Calculated properties

When a thin film exposing the (001) face of ZrAuAl₂ (≈13-Å-thick layer with the outermost Al substituted by In, indices in the ordered crystal's lattice basis) is calculated with DFT-PBEsol, the average nearest-neighbour interatomic distance is 2.687 angstrom, the distance between the outermost atomic planes is 13.12 angstrom and the separation between a replacement atom and the closest atom in the rest of the thin film is 2.835 angstrom.